formula; case; functional; remark; result
baddeleyite (zirconium(IV) oxide); Si-Hf pair (Si_Zr–Hf_Zr), charge -1, spin 1/2, about C1 symmetry, nucleus: O with 3 Zr at 2.08 to 2.14 Å, 2.84 Å from the atom with the most spin; r²SCAN on HSE06 geometries; -; "nuclear quadrupole coupling constant of ¹⁷O 0.85 MHz; spin density integrated over the atom's Voronoi cell 0.045 electrons"
monoclinic hafnium(IV) oxide; Sr-S pair (Sr_Hf–S_O), charge -1, spin 1/2, on the O site with 3 Hf at a mean 2.08 Å, about C1 symmetry, nucleus: O with 3 Hf at 2.09 to 2.15 Å, 2.56 Å from the atom with the most spin; r²SCAN on HSE06 geometries; "this charge is never the stable one; the sign means little, as η is near 1"; nuclear quadrupole coupling constant of ¹⁷O 1.25 MHz
alpha-aluminum(III) oxide; Y-F pair (Y_Al–F_O), charge 0, spin 1/2, about C1 symmetry, nucleus: O with 4 Al at 1.87 to 2.07 Å, 2.97 Å from the atom with the most spin; r²SCAN on HSE06 geometries; this charge is never the stable one; "nuclear quadrupole coupling constant of ¹⁷O 2.08 MHz; spin density integrated over the atom's Voronoi cell 0.043 electrons"